| Crystal | Symmetry | System | Functional | Remark | Result |
|---|---|---|---|---|---|
| cubic zirconium(IV) carbide | Fm3̄m | vacancy-mediated migration of Ir, on Zr's site, paired with a vacancy of Zr, rich limits set by the pure elements or spontaneous vacancies, ignoring other compounds | RPBE on r2SCAN geometries | the same calculation in r2SCAN missed its lab check; a lower path may be missing; diffusion in real samples may be far faster | activation energy of diffusion with equilibrium vacancies (Zr-rich) 9.37 eV; activation energy of diffusion with equilibrium vacancies (C-rich) 8.49 eV |
| a-InGaO (In:Ga = 1:5) | - | In atom (bonded to 6 O at 2.08 to 2.33 Å), defect-free, quenched sample 5 | LAK on r2SCAN geometries | such values missed their lab check, which had only other elements; a learned potential made the glass | quadrupole coupling C_Q of ¹¹⁵In -162 MHz |
| adsorbed Au 3-mer on O-modified W(110) (2×1 adlayer, θ = 1/2, threefold-coordinated sites) | - | unreacted with the surface | r2SCAN+rVV10 | this method missed its lab check | energy of the heaped or upright form less the flat-lying form 0.79 eV |
| the product complex of the gas-phase silylation Cu(hfac)(cod) + SiH4 → Cu(SiH3)(cod) + Hhfac | - | singlet; Hhfac: hexafluoroacetylacetone (enol), cod: 1,5-cyclooctadiene, hfac: hexafluoroacetylacetonate | ωB97M-V//ωB97X-D3(BJ) | not checked against measurements | enthalpy at 298 K relative to the separated reactants 98.0 kJ/mol |
| breaking of the Si–F bond in Si(OH)₃-F by aqueous OH⁻ | - | 2 further explicit waters, etchant at 1 mol/L, associative path | ωB97M-V/SMD//B3LYP-D4 | this method missed its lab check | electronic energy of the reactant complex relative to the separated reactants -96.8 kJ/mol; electronic energy of the first transition state relative to the separated reactants (Si-O forms and H transfer) -52.7 kJ/mol; electronic energy of the intermediate relative to the separated reactants (adduct) -110.8 kJ/mol; electronic energy of the second transition state relative to the separated reactants (Si-F breaks) -93.3 kJ/mol; electronic energy of the product complex relative to the separated reactants -120.5 kJ/mol |
| cubic RuTi | Pm3̄m | C interstitial, most stable site, C next to 2 Ru and 4 Ti | r2SCAN meta-GGA | - | shortest C-Ru distance 1.91 Å; shortest C-Ti distance 2.12 Å; distance of C from the nearest ideal Ru site 1.53 Å |
| (CH₃)₃CNH₂(ads) → CH₃C(CH₂)(CH₃)NH₂(ads) + H(ads) on Ir(111) at a PF₃ precoverage of 2.9 nm⁻² | - | 1.03 nm² cell | rev-vdW-DF2 | this method missed its lab check on clean surfaces' barriers; any barrier to entering the layer is left out | energy of the transition state relative to the gas-phase reactant -0.85 eV |
| a-HfSiO₄ | - | reaction Si-O + CH3OH → Si-OCH3 + H-O of one molecule with one Si-O bond, at one 1.6 Å bond picked for a low transition state, with the attacked Si bonded to 4 O, and the leaving O to 1 Si and 1 Hf at an angle of 151° to the bond | r2SCAN on r2SCAN+rVV10 geometries | barely checked against measurements; a learned potential made the glass; probably about 0.2 eV too low, to judge by coupled cluster on molecules; the search is unsure in glasses with a metal; the attacked bond doesn't fully break | transition-state energy (relative to the free gas and the empty glass) 0.75 eV |
| Be at the Cu(111)/TiN(111) coincidence interface with N-terminated TiN | - | one solute atom per 0.66 nm², matched at 4:3 surface cells, rotated by 30°, TiN strained by -2.4% and -2.4% | r2SCAN meta-GGA | this method missed its lab check; an idealized interface, with no sites tried inside the TiN | Rice-Wang change in the work of separation per solute atom (negative if embrittling) (solute on the TiN fracture surface) -1.78 eV; change in the work of separation per area (solute on the TiN fracture surface) -0.43 J/m² |
| tetragonal niobium trialuminide | I4/mmm | D022 structure, under a constant hydrostatic tension of 2 GPa, in tension along [100], other stresses relaxed, stress and strain counted from the hydrostatic state | DFT (PBEsol) | past the first instability in r2SCAN | true tensile stress (at 15% tensile strain) 20.9 GPa; true tensile stress (at 15.6% tensile strain) 20.4 GPa; true tensile stress (at 16.2% tensile strain) 19.5 GPa; true tensile stress (at 17.5% tensile strain) 2.26 GPa |
| V_S near the interface of amorphous HfO₂ deposited on monolayer MoS₂ | - | 1.5 Å into the monolayer MoS2 from interface 2, total charge +1, reaction: H in the S vacancy → the vacancy + H on a nearby anion | HISS + transition-state theory with a kT/h prefactor | one path at one site in one model; the products have a lower arrangement; not checked against measurements | log10 of the zero-point-corrected reverse rate per second (at 125 °C) -20.0; log10 of the zero-point-corrected reverse rate per second (at 400 °C) -6.3 |
| decomposition of adsorbed CH₂C to adsorbed CH₂ and adsorbed atomic carbon on Si/Ti-terminated Ti₅Si₃(0001) | - | - | rev-vdW-DF2 | this method missed its lab check; the program warned about an electronic state; an adsorbed atom has sunk below the surface | activation barrier from the adsorbed reactant 0.14 eV |